Calculated properties

r2SCAN meta-GGA gives SrIrIn$_2$ (Cmcm) an averaged Sr self-IFC of 64 N/m, an averaged Ir self-IFC of 115 N/m and an averaged In self-IFC of 95 N/m.

r²SCAN+rVV10 gives AgVP$_2$S$_6$ (P2/c) an averaged Ag self-IFC of 23 N/m, an averaged V self-IFC of 145 N/m, an averaged P self-IFC of 366 N/m and an averaged S self-IFC of 156 N/m.

r2SCAN meta-GGA gives MgCr$_4$Se$_8$ (F$\bar{4}$3m) an averaged Mg self-IFC of 112 N/m, an averaged Cr self-IFC of 120 N/m and an averaged Se self-IFC of 112 N/m.

r2SCAN meta-GGA gives ZnSc$_2$GeO$_6$ (R3) an averaged Zn self-IFC of 141 N/m, an averaged Sc self-IFC of 257 N/m, an averaged Ge self-IFC of 393 N/m and an averaged O self-IFC of 214 N/m.

r2SCAN meta-GGA gives Cs$_2$PtF$_6$ (P$\bar{3}$m1) an averaged Cs self-IFC of 36 N/m, an averaged Pt self-IFC of 846 N/m and an averaged F self-IFC of 139 N/m.

r²SCAN+rVV10 gives TlBaAsS$_4$ (P2$_1$/m) an averaged Tl self-IFC of 23 N/m, an averaged Ba self-IFC of 68 N/m, an averaged As self-IFC of 325 N/m and an averaged S self-IFC of 113 N/m.

r²SCAN+U gives CuCoO$_2$ delafossite an averaged Cu self-IFC of 177 N/m, an averaged Co self-IFC of 521 N/m and an averaged O self-IFC of 317 N/m.

r2SCAN meta-GGA gives L12 MnNi$_3$ (Pm$\bar{3}$m) an averaged Mn self-IFC of 174 N/m and an averaged Ni self-IFC of 161 N/m.

r2SCAN meta-GGA predicts that Y2TeO6 (P21/c) has an averaged Y self-IFC of 224 N/m, an averaged Te self-IFC of 802 N/m and an averaged O self-IFC of 219 N/m.

r²SCAN+rVV10 gives SrLaAuTe$_3$ (Pnma) an averaged Sr self-IFC of 46 N/m, an averaged La self-IFC of 97 N/m, an averaged Au self-IFC of 43 N/m and an averaged Te self-IFC of 81 N/m.

r2SCAN meta-GGA gives CaZnP (C2/m) an averaged Ca self-IFC of 82 N/m, an averaged Zn self-IFC of 86 N/m and an averaged P self-IFC of 111 N/m.

r2SCAN meta-GGA gives Sc$_3$As$_2$ (Pnma) an averaged Sc self-IFC of 113 N/m and an averaged As self-IFC of 133 N/m.

r²SCAN+rVV10 predicts that ordered Mg$_{0.5}$Cd$_{0.5}$Te (P3m1) has an averaged Mg self-IFC of 80 N/m, an averaged Cd self-IFC of 78 N/m and an averaged Te self-IFC of 97 N/m.

r²SCAN+U gives Ba2NiIrO6 (Fm-3m) an averaged Ba self-IFC of 115 N/m, an averaged Ni self-IFC of 138 N/m, an averaged Ir self-IFC of 715 N/m and an averaged O self-IFC of 172 N/m.

r2SCAN meta-GGA gives LiDySe$_2$ (R$\bar{3}$m) an averaged Li self-IFC of 14 N/m, an averaged Dy self-IFC of 126 N/m and an averaged Se self-IFC of 92 N/m.

r²SCAN+rVV10 predicts that CsDyS$_2$ (R$\bar{3}$m) has an averaged Cs self-IFC of 38 N/m, an averaged Dy self-IFC of 133 N/m and an averaged S self-IFC of 95 N/m.

r2SCAN meta-GGA gives ZnCr5Se8 (F-43m) an averaged Zn self-IFC of 84 N/m, an averaged Cr self-IFC of 146 N/m and an averaged Se self-IFC of 124 N/m.

r²SCAN+rVV10 gives Rb$_2$S$_3$ (Cmc2$_1$) an averaged Rb self-IFC of 35 N/m and an averaged S self-IFC of 119 N/m.

r²SCAN+U predicts that BaCrSi$_4$O$_{10}$ (P4/ncc) has an averaged Ba self-IFC of 92 N/m, an averaged Cr self-IFC of 251 N/m, an averaged Si self-IFC of 774 N/m and an averaged O self-IFC of 365 N/m.

r2SCAN meta-GGA predicts that LiYS$_2$ (R$\bar{3}$m) has an averaged Li self-IFC of 16 N/m, an averaged Y self-IFC of 150 N/m and an averaged S self-IFC of 102 N/m.

r2SCAN meta-GGA predicts that Ag$_3$In$_2$(PO$_4$)$_3$ (C2/c) has an averaged Ag self-IFC of 45 N/m, an averaged In self-IFC of 261 N/m, an averaged P self-IFC of 953 N/m and an averaged O self-IFC of 322 N/m.

r²SCAN+U gives MoSiP3O11 (R-3c) an averaged Mo self-IFC of 390 N/m, an averaged Si self-IFC of 778 N/m, an averaged P self-IFC of 1041 N/m and an averaged O self-IFC of 406 N/m.

r²SCAN+rVV10 gives ScSbSe$_3$ (R3m) an averaged Sc self-IFC of 116 N/m, an averaged Sb self-IFC of 98 N/m and an averaged Se self-IFC of 89 N/m.

r2SCAN meta-GGA gives Ag$_2$NiGeS$_4$ (P1) an averaged Ag self-IFC of 47 N/m, an averaged Ni self-IFC of 125 N/m, an averaged Ge self-IFC of 230 N/m and an averaged S self-IFC of 140 N/m.

r²SCAN+rVV10 gives BaSr$_3$Sb$_2$O (I4mm) an averaged Ba self-IFC of 57 N/m, an averaged Sr self-IFC of 78 N/m, an averaged Sb self-IFC of 69 N/m and an averaged O self-IFC of 83 N/m.

r2SCAN meta-GGA predicts that alpha-Ta5Si3 (I4/mcm) has an averaged Ta self-IFC of 248 N/m and an averaged Si self-IFC of 245 N/m.

r2SCAN meta-GGA predicts that Mn$_2$As (P4/nmm) has an averaged Mn self-IFC of 91 N/m and an averaged As self-IFC of 129 N/m.

r²SCAN+rVV10 predicts that C$_{16}$H$_6$O$_{10}$Ti$_2$ (I4$_1$22) has an averaged Ti self-IFC of 396 N/m, an averaged H self-IFC of 230 N/m, an averaged C self-IFC of 804 N/m and an averaged O self-IFC of 383 N/m.

r²SCAN+rVV10 predicts that C$_2$H$_{10}$N$_2$O$_{12}$S$_4$Zn$_3$ (C2/c) has an averaged N self-IFC of 988 N/m, an averaged H self-IFC of 251 N/m, an averaged Zn self-IFC of 179 N/m, an averaged C self-IFC of 856 N/m, an averaged S self-IFC of 694 N/m and an averaged O self-IFC of 285 N/m.

r²SCAN+rVV10 predicts that Cs$_2$La$_2$PaSe$_6$ (C2/m) has an averaged Cs self-IFC of 27 N/m, an averaged La self-IFC of 116 N/m, an averaged Pa self-IFC of 176 N/m and an averaged Se self-IFC of 77 N/m.

r²SCAN+rVV10 predicts that K8TiAs4 (Fd-3m) has an averaged K self-IFC of 30 N/m, an averaged Ti self-IFC of 157 N/m and an averaged As self-IFC of 69 N/m.

r2SCAN meta-GGA predicts that AgPdF$_3$ (P2$_1$/m) has an averaged Ag self-IFC of 64 N/m, an averaged Pd self-IFC of 377 N/m and an averaged F self-IFC of 122 N/m.